formula	space group	case	method	result
monoclinic Zn2(C2H8N2)(HPO3)2	P21/c	-	DFT-r2SCAN	formation energy -1.00 eV per atom
orthorhombic Y5CuAgBi	Fmmm	neutral missing Bi atom (v_{Bi})	DFT-PBEsol	change of the net moment by a vacancy 0.00 μB